Within PBEsol+DMFT, Cd-site Mn (MnCd) in cadmium cyanamide (CdCN₂) (R3̄m, no. 166) (12.5% Mn substitution) is found to have a largest lasting magnetic moment of any d shell in the paramagnetic regime of 4.804 Bohr magnetons and a largest unscreened (instantaneous) d-shell local moment of 4.825 Bohr magnetons.

A (112̄0)-oriented surface of MnHgSe₂ (R3̄m, no. 166) (6.7 Å thick film) was studied in r²SCAN, where its surface energy γ equals 0.46 J/m2.

Within r²SCAN, Hf₂Ni₉Sn (P4/mmm, no. 123) is found to have an average DOS within approximately ±0.4 eV of the Fermi level of 0.366 states/eV per atom.

Within GGA-PBEsol, In2Al3As5 (Cm) is found to have a calculated max. energy gap near EF of 0.836 eV and a calculated energy separation between the highest filled and lowest empty states of 0.836 eV.